Computed values

| Formula | Symmetry | System | Functional | Result |
|---|---|---|---|---|
| dinickel boride (Ni2B) | I4/mcm | Co_Ni center, x_Co = 6.25% | DFT (PBEsol) | unit-cell edge length a 4.918 Å; length of lattice vector c 4.206 Å; mean distance between the dopant and its 15 nearest neighbours 2.435 Å; relative change in volume per atom -0.154 % |
| Al4C5HfZr | Cm | - | DFT (PBE) | unit-cell edge length a 5.789 Å; b lattice parameter 3.342 Å; length of lattice vector c 13.82 Å |